Calculations on cubic BN (F-43m) with Si on 1.56% of the N sites (1.3×10²¹ cm⁻³) (periodic array of neutral dopants, at the undoped r2SCAN lattice, site symmetry 3m, no spin-orbit coupling) with HSE06 on r2SCAN geometries (remark: not checked against measurements; another form is close in energy, and other methods may prefer it) yield a theoretical Ē_IB,maj − E_VBM of the lowest in-gap impurity band of 1.22 eV, a theoretical minimum energy of the lowest spin-majority impurity band in the band gap, measured from the valence band maximum of 1.00 eV, a theoretical top of the lowest impurity band in the majority-spin channel in the band gap, measured from the valence band maximum of 1.58 eV, an occupancy f of the lowest majority-spin impurity band (IB) in the gap of 100 %, a share on Si of the lowest majority-spin impurity band in the gap of 26 % and a localisation on the atoms neighbouring Si of the lowest majority-spin in-gap impurity band of 32 %.

Calculations on ZnO (P63mc) with Mn on 1.39% of the Zn sites (5.9×10²⁰ cm⁻³) (periodic array of neutral dopants, at the undoped r2SCAN lattice, no spin-orbit coupling) with LAK on r2SCAN geometries (remark: not checked against measurements) yield a theoretical Ē_IB,maj − E_VBM of the lowest in-gap impurity band of 0.08 eV, a theoretical minimum energy of the lowest spin-majority impurity band in the band gap, measured from the valence band maximum of 0.07 eV, a theoretical top of the lowest impurity band in the majority-spin channel in the band gap, measured from the valence band maximum of 0.090 eV, an occupancy f of the lowest majority-spin impurity band (IB) in the gap of 100 %, a share on Mn of the lowest majority-spin impurity band in the gap of 64 % and a localisation on the atoms neighbouring Mn of the lowest majority-spin in-gap impurity band of 16 %.

With HSE06 on r2SCAN geometries, we obtain for diamond (Fd-3m) with In on 1.56% of the C sites (2.8×10²¹ cm⁻³) (periodic array of neutral dopants, at the undoped r2SCAN lattice, no spin-orbit coupling) (remark: not checked against measurements; the valence band edge is ill-defined) a theoretical Ē_IB,maj − E_VBM of the lowest in-gap impurity band of 0.16 eV, a theoretical minimum energy of the lowest spin-majority impurity band in the band gap, measured from the valence band maximum of -0.15 eV, a theoretical top of the lowest impurity band in the majority-spin channel in the band gap, measured from the valence band maximum of 1.00 eV, an occupancy f of the lowest majority-spin impurity band (IB) in the gap of 100 %, a share on In of the lowest majority-spin impurity band in the gap of 26 % and a localisation on the atoms neighbouring In of the lowest majority-spin in-gap impurity band of 37 %.

Calculations on 3C-SiC (F-43m) with O on 3.12% of the Si sites (1.5×10²¹ cm⁻³) (periodic array of neutral dopants, at the undoped r2SCAN lattice, site symmetry mm2, no spin-orbit coupling) with LAK on r2SCAN geometries (remark: not checked against measurements) yield a theoretical Ē_IB,maj − E_VBM of the lowest in-gap impurity band of 0.15 eV, a theoretical minimum energy of the lowest spin-majority impurity band in the band gap, measured from the valence band maximum of -0.04 eV, a theoretical top of the lowest impurity band in the majority-spin channel in the band gap, measured from the valence band maximum of 0.26 eV, an occupancy f of the lowest majority-spin impurity band (IB) in the gap of 100 %, a share on O of the lowest majority-spin impurity band in the gap of 16 % and a localisation on the atoms neighbouring O of the lowest majority-spin in-gap impurity band of 42 %.